Task: estimate the PBEsol result for Ru$_2$TaZr (space group No. 225).
Answer: formation energy -0.45 eV per atom

Q: What does PBEsol give for MoRu2Ni (space group P4/mmm)?
A: The bulk modulus is 304 GPa.

Q: What does PET-MAD-S 1.6 (machine-learned potential) give for Bi$_2$Ag$_3$Rb$_2$Fr (space group No. 166)?
A: The shear modulus (Hill average) is 9.12 GPa, the Young's modulus (Hill average) is 23.27 GPa, the elastic constant C11 is 28.00 GPa, the elastic constant C12 is 11.61 GPa, the elastic constant C13 is 11.55 GPa and the elastic constant C33 is 30.05 GPa.

Task: estimate the optB88-vdW result for CoTiGe (space group No. 189) (-2.4% uniaxial strain along [11-20]).
Answer: magnetic moment 0.04 μB per atom

Q: What does OFR2 give for Cu2Co2PtNi (space group P4/mmm)?
A: The magnetic moment is 0.70 μB per atom.

Q: What does PET-OMat-S (machine-learned potential) give for MoSrF$_6$ (space group No. 148)?
A: The elastic constant C44 is 39.99 GPa, the Poisson's ratio (Hill average) is 0.333, the longitudinal speed of sound in a polycrystal is 4.957 km/s, the transverse speed of sound in a polycrystal is 2.479 km/s and the elastic Debye temperature is 297.1 K.

Task: estimate the RPA@r²SCAN result for TiScP (space group No. 129).
Answer: formation energy -1.17 eV per atom

Task: estimate the MGGAC result for L12 MnNi$_3$ (on the lattice of Ni3Pd).
Answer: magnetic moment 1.42 μB per atom
In experiments on unstrained MnNi3 (Cu3Au type, Pm-3m), the saturation moment per atom is 1.1 μB (0 K, ordered state).

Q: What does PBEsol+DMFT give for Fe$_2$MnTi$_3$ (space group No. 123)?
A: The largest lasting moment of a d shell in the paramagnet is 0.508 μB, the largest instantaneous moment of a d shell is 1.958 μB and the mass enhancement of the quasiparticles is 1.453.

Q: What does LDA give for InNaRb$_2$I$_4$ (space group No. 10)?
A: The computed smallest direct gap is 2.723 eV.

Task: estimate the HSE06 result for SnGeSiO$_6$ (space group No. 149) (-1.5% biaxial strain in the (0001) plane).
Answer: computed smallest direct gap 4.757 eV, energy relative to the unstrained cell 7.442 meV/atom and mean in-plane stress, positive in tension -8.472 GPa

Q: What does PET-OMat-S (machine-learned potential) give for Al$_2$CuCo (space group No. 67)?
A: The volume is 12.5 Å³ per atom.